Calculated properties

ωB97M-V//r2SCAN+rVV10 gives the reaction Ti(OCH3)* + CH3OH(g) → Ti(OCH3)2* + H* (on O) at a top Ti atom (originally bonded to 5 O) on pristine rutile TiO$_2$(110) (1.15 nm² supercell) (remark: not checked against measurements; a state may be metastable; sensitive to the slab's thickness) a ΔE$_{rxn}$ for the ligand-uptake step of -0.19 eV.
r2SCAN predicts that an O atom (bonded to 1 In and 2 Ga; 3.80 Å from the defect) at interstitial H (charge -1; as a hydroxyl; nearest metals Ga at 2.5 Å, Ga at 2.7 Å, In at 2.7 Å, Ga at 3.3 Å and Zn at 3.3 Å) in amorphous InGaZnO4 of low density (5.24 g/cm³) (remark: such values missed their lab check; a learned potential made the glass; metals trap two of the electrons, and in HSE06 such forms are almost never as stable as charge +1; includes a lasting rearrangement of the glass) has a ¹⁷O QCC (C_Q) of 4.35 MHz and a η (EFG) of 0.29.
r2SCAN+rVV10 predicts that the etch step (*Si)GeF3 + F(g) → *Si• + GeF4(g) (F• breaking the last Ge-Si back bond, from the Ge side; once the site has reacted with 2 F2; Ge in place of the reacting Si atom) on Si(100)-(2×1) passivated with one F per dimer atom (two per dimer) (1.18 nm² supercell) has a change in zero-point energy from the separated reactants to the separated products of 0.04 eV.
a collision-limit estimate on r2SCAN-D4//PBE0-D3(BJ) gives the gas-phase reaction [InH2I]2 → 2 InH2I (remark: not checked against measurements) a log10 k$_∞$ (s⁻¹), upper bound, 200 °C of 5.6, a log10 k$_∞$ (s⁻¹), upper bound, 300 °C of 7.8 and a log10 k$_∞$ (s⁻¹), upper bound, 400 °C of 9.3.
r2SCAN+rVV10 on r2SCAN geometries predicts that one impact of a neutral 25 eV Ar atom on amorphous SiO$_2$ with 1.4 free OH groups per nm² (incident along the normal, on a line that passes 1.52 Å from O 3.6 Å below the top and 1.12 Å from O 6.3 Å below the top, slab at 0 K, at the moment of the greatest force on the projectile) (remark: not checked against measurements; one trajectory, not a mean; a learned potential made the glass) has a potential energy relative to the slab at rest and the projectile at infinity of 14.92 eV.
CCSD(T)//ωB97X-D3(BJ) predicts that the gas-phase dissociative electron attachment e⁻ + WCpH → WH + Cp⁻ (remark: not checked against measurements) has a thermochemical threshold at 0 K of 2.34 eV.
rev-vdW-DF2 gives karelianite (vanadium sesquioxide) (remark: open d shells are described poorly without a U) a nearest-neighbour O-O distance of 2.714 Å, a shortest O-V interatomic distance of 1.958 Å and a nearest-neighbour V-V distance of 2.577 Å.
scalar-relativistic CCSD(T) gives the isolated neutral V–Sr diatomic system (pair energy minus the sum of the isolated-atom energies, lowest state found) (remark: not checked against measurements) a V(r = 0.8 Å) of 316.1 eV, a V(r = 0.9 Å) of 195.3 eV, a V(r = 1 Å) of 125.5 eV, a V(r = 1.1 Å) of 81.14 eV, a V(r = 1.2 Å) of 53.22 eV and a V(r = 1.4 Å) of 23.86 eV.